SnSi3O8 (Immm) (-2% biaxial strain in the (001) plane) was studied in PBE+D3, where its calculated smallest direct gap equals 3.608 eV. ordered AlP0.25As0.75 (R3m) (-1.5% (0001) biaxial strain) was studied in GFN1-xTB (tight binding), where its volume equals 21.1 Å³/atom. Within SevenNet-0 (machine-learned potential), MnFeNi6 (P4/mmm) is found to have a shear modulus (Hill average) of 58.67 GPa, a Young's modulus (Hill average) of 157.1 GPa, an elastic constant C11 of 260.9 GPa, an elastic constant C12 of 104.5 GPa, an elastic constant C13 of 131.2 GPa and an elastic constant C33 of 213.0 GPa. Cu3MgO4 (P3m1) was studied in MACE-MPA-0 (machine-learned potential), where its bulk modulus equals 126 GPa. Within LDA, W3TaO8 (Pmmm) (-1.5% (100) biaxial strain) is found to have a density of states within about 0.4 eV of the Fermi level of 0.409 states/eV per atom. A sheet of WMoS4 (+0.75% uniaxial strain in its plane, at right angles to a shortest lattice vector) was studied in HSE06, where its calculated smallest direct gap equals 2.174 eV. ordered Hf0.2Ti0.8N (Immm) was studied in PBEsol, where its volume equals 9.8 Å³/atom. NaCl-type scandium monoselenide was studied in WC (remark: without LO-TO splitting), where its top optical phonon equals 239 cm-1. Within PBE, ordered MnS0.5Se0.5 (P2_1/m) is found to have a net moment of 0.00 μB/atom. Within PBEsol, Cu2PF (R-3m) is found to have a volume of 12.2 Å³/atom. Within PBEsol, CoPdSi (Pm) is found to have an energy of formation of -0.56 eV/atom. Within PBEsol, SnZrSr2O6 (C2/m) is found to have a mean electron mass of 0.49 m_e. Within PBE0@PBE, ordered Ge0.25Si0.75 (P3m1) is found to have a calculated band gap of 1.59 eV. Ag2TlSe2 (I4/mmm) was studied in TPSS, where its density of states within about 0.2 eV of the Fermi level equals 0.700 states/eV per atom. Within HSE06, rock-salt scandium nitride is found to have a calculated smallest direct gap of 2.028 eV. When it is measured, the smallest direct gap is 2.1 eV (rock-salt). CuAu-I ordered In0.5Ga0.5As was studied in r2SCAN, where its lattice constant a equals 4.153 Å, its lattice constant c equals 5.919 Å, its density equals 5.438 g/cm³ and its mean distance to the nearest neighbour equals 2.518 Å.